Calculated properties

r2SCAN+rVV10 predicts that iron-57 Mössbauer spectra of C13H14FeO5 (space group P-1) has a Fe Mössbauer isomer shift with respect to α-iron of -0.21 mm/s, an electric quadrupole splitting at the iron nucleus of -1.28 mm/s, an electric field gradient Vzz at Fe of -7.33 ×10²¹ V/m² and a (Vxx − Vyy)/Vzz at the Fe site of 0.56.
DFT (r2SCAN) predicts that the 57Fe Mössbauer spectrum of ReFeP (space group Pnma) has a Fe Mössbauer isomer shift with respect to α-iron of 0.18 mm/s, an electric quadrupole splitting at the iron nucleus of 0.32 mm/s, an electric field gradient Vzz at Fe of 1.66 ×10²¹ V/m² and a (Vxx − Vyy)/Vzz at the Fe site of 0.97.
DFT (r2SCAN) gives the 57Fe Mössbauer spectrum of La6FeNiIn2 (space group I4mm) a Fe Mössbauer isomer shift with respect to α-iron of -0.41 mm/s, an electric quadrupole splitting at the iron nucleus of 0.39 mm/s, an electric field gradient Vzz at Fe of 2.37 ×10²¹ V/m² and a (Vxx − Vyy)/Vzz at the Fe site of 0.00.
r2SCAN+rVV10 predicts that iron-57 Mössbauer spectra of rubidium copper iron chloride RbCuFe2Cl8 (space group C2/m) has a Fe Mössbauer isomer shift with respect to α-iron of 0.38 mm/s, an electric quadrupole splitting at the iron nucleus of -0.41 mm/s, an electric field gradient Vzz at Fe of -2.42 ×10²¹ V/m², a (Vxx − Vyy)/Vzz at the Fe site of 0.34 and a spin magnetic moment in the Fe atomic sphere of 3.73 μB.
DFT (r2SCAN) gives iron-57 Mössbauer spectra of FeTeS (space group Pmn21) a Fe Mössbauer isomer shift with respect to α-iron of 0.41 mm/s, an electric quadrupole splitting at the iron nucleus of -0.48 mm/s, an electric field gradient Vzz at Fe of -2.60 ×10²¹ V/m² and a (Vxx − Vyy)/Vzz at the Fe site of 0.84.
DFT (r2SCAN) gives iron-57 Mössbauer spectra of intermetallic ThPa2Fe (space group Cmcm) a Fe Mössbauer isomer shift with respect to α-iron of -0.52 mm/s, an electric quadrupole splitting at the iron nucleus of -1.05 mm/s, an electric field gradient Vzz at Fe of -5.72 ×10²¹ V/m² and a (Vxx − Vyy)/Vzz at the Fe site of 0.81.
DFT (r2SCAN) gives iron-57 Mössbauer spectra of arsenopyrite-type FeAsTe a Fe Mössbauer isomer shift with respect to α-iron of 0.33 mm/s, an electric quadrupole splitting at the iron nucleus of 0.68 mm/s, an electric field gradient Vzz at Fe of 3.72 ×10²¹ V/m² and a (Vxx − Vyy)/Vzz at the Fe site of 0.76.
DFT (r2SCAN) gives iron-57 Mössbauer spectra of LiFeHP2O7 (space group P-1) a Fe Mössbauer isomer shift with respect to α-iron of 1.17 mm/s, an electric quadrupole splitting at the iron nucleus of 2.44 mm/s, an electric field gradient Vzz at Fe of 14.4 ×10²¹ V/m², a (Vxx − Vyy)/Vzz at the Fe site of 0.33 and a spin magnetic moment in the Fe atomic sphere of 3.39 μB.